According to transition-state theory on HSE06-D3(BJ)//r2SCAN+rVV10, the reaction O-H* + SiH2Me2 → O-SiHMe2* + H2 (first ligand exchange) on amorphous SiO2 with 4.1 OH per nm² (1.45 nm² cell) (remark: r2SCAN+rVV10 missed its lab check on barriers; one patch of a glass that a learned potential made) has a log10 of the rate of crossing the barrier in s⁻¹ (from the gas at 1 Torr, per free site, 100 °C) of -10.6, a log10 of the rate of crossing the barrier in s⁻¹ (from the gas at 1 Torr, per free site, 200 °C) of -8.0, a log10 of the rate of crossing the barrier in s⁻¹ (from the gas at 1 Torr, per free site, 300 °C) of -6.4, a log10 of the rate of crossing the barrier in s⁻¹ (from the gas at 1 Torr, per free site, 400 °C) of -5.2, a log10 of the rate constant of crossing the barrier in s⁻¹ (from the adsorbed state, 100 °C) of -8.7 and a log10 of the rate constant of crossing the barrier in s⁻¹ (from the adsorbed state, 200 °C) of -4.3.
According to r2SCAN+rVV10, the reaction SiHCl2* → SiHCl* + Cl* (decomposition of an adsorbed fragment; the group's Cl moves to a surface Ge atom that is three or more bonds from its site, and its Si atom bonds to a surface Ge atom that is two bonds from its site) at the two atoms of one dimer (Ge-SiHCl2 and Ge-H) on Ge monolayer on Si(001)-(2×1), bare except at the reaction site (2.36 nm² cell) has a zero-point correction to the activation barrier of -0.02 eV.
At the transition-state theory on r2SCAN+rVV10 level, the reaction ZnEt2 → C4H9Zn* + H* (by C-H scission; ZnEt2 = diethylzinc) at a full inhibitor layer of (dimethylamino)trimethylsilane (bound by SiMe3(NMe2) → SiC5H14N* + ½ H2; 2.0 per nm²) on bare Mo(110) (1.54 nm² cell, gas at 10 Pa) (remark: not checked against measurements; an unconfirmed saddle; other bonds change too; the inhibitors move aside, over an unknown barrier; with estimated vibrations) shows a log10 of the net rate per site in s⁻¹, ignoring competing reactions (150 °C) of 4.4, a log10 of the net rate per site in s⁻¹, ignoring competing reactions (250 °C) of 4.3 and a log10 of the net rate per site in s⁻¹, ignoring competing reactions (350 °C) of 4.3.
According to r2SCAN + T-matrix, the H_N defect in aluminium nitride (AlN) (charge -1, 1 unpaired electron, H relaxed off the site, like an interstitial beside a vacancy) (remark: not checked against measurements; the defect's scattering is probably a little low; a weak resonance can come from the cell's size; leaves out scattering by the defect's spin or reorientation; the change in the bonds probably reaches beyond the atoms calculated) has a resonant phonon-scattering frequency of 3.0 THz.